Task: estimate the PBE+D3(BJ) result for cinnabar cadmium(II) telluride (#152).
Answer: calculated gap between filled and empty levels 0.084 eV

Q: What does GGA-PBE give for a potassium dopant on a barium site (KBa) in Mn2BaSb2 (#139) (1 in 5)?
A: The calculated gap between filled and empty levels is 0.000 eV.

Task: estimate the LDA result for GST-124 (#160).
Answer: calculated gap between filled and empty levels 0.171 eV

Q: What does GGA-PBE give for a neutral Hg vacancy in HgSnCO (R3m) (64-atom cell) (remark: doubtful: the moment doesn't fit the electron count, so bands are partly filled on this k-mesh)?
A: The calculated gap between filled and empty levels is 0.000 eV.

Q: What does HSE06@PBE give for a nitrogen dopant on an oxygen site (NO) (site 3 of 3) in ditantalum pentoxide (#59) (5% N)?
A: The calculated gap between filled and empty levels is 2.439 eV.

Task: estimate the PBE+D3(BJ) result for a neutral Mo vacancy (site 2 of 4) in Mo4S3Se4Te (P3m1) (48-atom cell) (remark: doubtful: the moment doesn't fit the electron count, so bands are partly filled on this k-mesh).
Answer: calculated gap between filled and empty levels 0.000 eV

Task: estimate the GGA-PBE result for a neutral native antimony interstitial (Sb_i) in Ga3Sb2As (#44) (30-atom cell).
Answer: calculated gap between filled and empty levels 0.000 eV

Task: estimate the GGA-PBE result for Ga3P2Bi (#119).
Answer: calculated gap between filled and empty levels 0.000 eV

Task: estimate the GGA-PBEsol result for a carbon dopant on a nitrogen site (CN) (next to 3 Al and 3 Sc) in Al2YSc2N5 (#166) (20% C).
Answer: calculated gap between filled and empty levels 0.000 eV

Task: estimate the PBE+D3(BJ) result for a cadmium dopant on an indium site (CdIn) (site 1 of 2) in GaInPSb (#6) (1 in 8).
Answer: calculated gap between filled and empty levels 0.000 eV

Q: What does LDA give for S substituting for As (site 2 of 2) in In4Ga2PNAs4 (C222) (25% S)?
A: The calculated gap between filled and empty levels is 0.000 eV.

Task: estimate the r²SCAN result for In substituting for Ga in CuAu-ordered Ga2SbAs (P-4m2) (1 in 16).
Answer: calculated gap between filled and empty levels 0.190 eV

Q: What does PW91 give for Fe substituting for Ga (site 3 of 4) in Ga2AlAs3 (P3m1) (1 in 12) (remark: doubtful: the moment doesn't fit the electron count, so bands are partly filled on this k-mesh)?
A: The calculated gap between filled and empty levels is 0.000 eV.

Task: estimate the GGA-PBE result for a germanium dopant on a gallium site (GeGa) in AlGaIn2Sb4 (#25) (1 in 4).
Answer: calculated gap between filled and empty levels 0.000 eV

Task: estimate the LDA result for CrWS2Se2 (#156).
Answer: calculated gap between filled and empty levels 0.021 eV

Q: What does GGA-PBE give for a bromine dopant on a sulfur site (BrS) in Hg2STe (#115) (under -0.5% of biaxial strain in the (001) plane, 12.5% Br)?
A: The calculated gap between filled and empty levels is 0.000 eV.

Task: estimate the GGA-PBEsol result for a germanium dopant on an arsenic site (GeAs) (site 1 of 5) in GaIn4As5 (#8) (1 in 15).
Answer: calculated gap between filled and empty levels 0.000 eV

Task: estimate the vdW-DF-C09 result for a neutral sulfur vacancy (VS) in Pb2Sr2O3S (#42) (32-atom cell).
Answer: calculated gap between filled and empty levels 0.000 eV

Task: estimate the r²SCAN result for AlGa2N2P (#8).
Answer: calculated gap between filled and empty levels 0.000 eV

Task: estimate the GGA-PBEsol result for Ni substituting for Zn (site 1 of 2) in MgCdZn2O4 (P3m1) (1 in 8).
Answer: calculated gap between filled and empty levels 0.000 eV

Task: estimate the GGA-PBEsol result for a tin dopant on an arsenic site (SnAs) (next to 3 Se and 3 Te) in As3SbSe3Te3 (#1) (1 in 9).
Answer: calculated gap between filled and empty levels 0.000 eV

Q: What does LDA give for GaAlNP (P3m1) (under +0.8% of biaxial strain in the (0001) plane)?
A: The calculated gap between filled and empty levels is 0.000 eV.

Task: estimate the HSE result for a neutral Hg-on-Te antisite in Hg2SeTe (P3m1) (36-atom cell).
Answer: calculated gap between filled and empty levels 0.091 eV

Task: estimate the GGA-PBE result for a phosphorus dopant on an oxygen site (PO) (next to 3 Cd and 3 Mg) in CdMg2O3 (#164) (1 in 12).
Answer: calculated gap between filled and empty levels 0.000 eV